DFT results

formula  method  result
P6222 NbGe2(10-10) on F-43m SiGe(110)  r2SCAN+rVV10  shortest film–substrate distance 2.41 Å; potential step due to the interface dipole -1.21 eV
orthorhombic ZrSi(001)/orthorhombic Ca₂Si(001) junction  r2SCAN+rVV10  shortest film–substrate distance 2.40 Å; potential step due to the interface dipole 1.08 eV
hexagonal Hf₃Al₃C₅(0001)/tetragonal TeO₂(101) junction  r2SCAN+rVV10  shortest film–substrate distance 1.76 Å; potential step due to the interface dipole -0.40 eV
orthorhombic Au₂O₃(100)/SiO₂(110) [I4̄2d] junction  r2SCAN+rVV10  shortest film–substrate distance 1.63 Å
fcc Cu(111)/palmierite-type Ba₃V₂O₈(0001) junction  r2SCAN+rVV10  shortest film–substrate distance 3.11 Å; potential step due to the interface dipole 1.45 eV
hexagonal LaZn₅(0001)/cubic Li₂S(111) junction  r2SCAN+rVV10  shortest film–substrate distance 2.77 Å; potential step due to the interface dipole 1.71 eV
hexagonal PtSb(101̄0)/h-YInO₃(112̄0) junction  r2SCAN+rVV10  shortest film–substrate distance 2.04 Å; potential step due to the interface dipole 0.86 eV
I41/amd Sn(110) on Pnma LaYO3(001)  r2SCAN+rVV10  shortest film–substrate distance 2.12 Å
Cmcm ZrSi2(021) on Ia-3 La2O3(110)  r2SCAN+rVV10  shortest film–substrate distance 1.71 Å; potential step due to the interface dipole 3.09 eV
P63/mcm Mn5Ge3(10-10) on P-4m2 AlInP2(100) [zincblende (110)]  r2SCAN+rVV10  shortest film–substrate distance 2.29 Å; potential step due to the interface dipole -0.13 eV
hexagonal Cr₂AlC(0001)/hexagonal BaAgP(101̄0) junction  r2SCAN+rVV10  shortest film–substrate distance 2.26 Å; potential step due to the interface dipole 1.19 eV
L12 ScRh₃(100)/orthorhombic YCuS₂(100) junction  r2SCAN+rVV10  shortest film–substrate distance 2.20 Å; potential step due to the interface dipole 0.40 eV
P-6m2 WC(10-10) on P-4m2 HgCdTe2(001) [zincblende (100)]  r2SCAN+rVV10  shortest film–substrate distance 2.35 Å; potential step due to the interface dipole 0.18 eV
orthorhombic CaMnO₃(010)/rhombohedral NdAlO₃(011̄2) junction  r2SCAN+rVV10  shortest film–substrate distance 1.75 Å
C15 NdPt₂(111)/orthorhombic MgSiN₂(010) junction  r2SCAN+rVV10  shortest film–substrate distance 2.18 Å; potential step due to the interface dipole 0.30 eV
hexagonal AuSn(101̄1)/tetragonal Ba₂HfS₄(001) junction  r2SCAN+rVV10  shortest film–substrate distance 2.50 Å; potential step due to the interface dipole 1.49 eV
cubic Laves phase PrPt₂(110)/rhombohedral B₆As(101̄1) junction  r2SCAN+rVV10  shortest film–substrate distance 2.13 Å; potential step due to the interface dipole -2.73 eV
fcc Cu(111)/tetragonal LuPO₄(100) junction  r2SCAN+rVV10  shortest film–substrate distance 2.05 Å; potential step due to the interface dipole 0.52 eV
Pnma PtSi(011) on Fd-3m Si(111)  r2SCAN+rVV10  shortest film–substrate distance 2.31 Å
tetragonal TiAl₃(101)/cubic Rb₂SnCl₆(111) junction  r2SCAN+rVV10  shortest film–substrate distance 2.30 Å; potential step due to the interface dipole 0.83 eV
orthorhombic Pt₂Ge₃(100)/tetragonal CdZnTe₂(100) [zincblende (110)] junction  r2SCAN+rVV10  shortest film–substrate distance 2.64 Å; potential step due to the interface dipole -0.12 eV
D03 Fe₃Si(110)/zinc-blende AlSb(110) junction  r2SCAN+rVV10  shortest film–substrate distance 2.42 Å; potential step due to the interface dipole 0.45 eV
tetragonal BaTiO₃(100)/tetragonal BaCu₂O₂(001) junction  r2SCAN+rVV10  shortest film–substrate distance 1.89 Å
cubic VH₂(111)/trigonal GeO₂(101̄1) junction  r2SCAN+rVV10  shortest film–substrate distance 1.76 Å
cubic VN(100)/trigonal Ge₂Sb₂Te₅(0001) junction  r2SCAN+rVV10  shortest film–substrate distance 3.09 Å; potential step due to the interface dipole -0.52 eV
tetragonal MoSi₂(001)/cubic InP(110) junction  r2SCAN+rVV10  shortest film–substrate distance 2.27 Å; potential step due to the interface dipole 0.07 eV
CsCl-type NdZn(100)/rhombohedral KBrO₃(112̄0) junction  r2SCAN+rVV10  shortest film–substrate distance 1.93 Å; potential step due to the interface dipole -0.87 eV
orthorhombic Pd₃Te₂(010)/cubic AlP(110) junction  r2SCAN+rVV10  shortest film–substrate distance 2.38 Å; potential step due to the interface dipole -0.25 eV
Fm-3m Cu(111) on Pbcm CaNb2O4(011)  r2SCAN+rVV10  shortest film–substrate distance 2.00 Å; potential step due to the interface dipole 1.61 eV
Pm-3m FeCo(110) on Pn-3m SiC2N4(110)  r2SCAN+rVV10  shortest film–substrate distance 2.02 Å; potential step due to the interface dipole 0.51 eV
tetragonal MnIr(112)/orthorhombic PtO₂(010) junction  r2SCAN+rVV10  shortest film–substrate distance 1.86 Å; potential step due to the interface dipole -3.20 eV
CsCl-type HoHg(110)/tetragonal PtS(101) junction  r2SCAN+rVV10  shortest film–substrate distance 2.58 Å; potential step due to the interface dipole -1.15 eV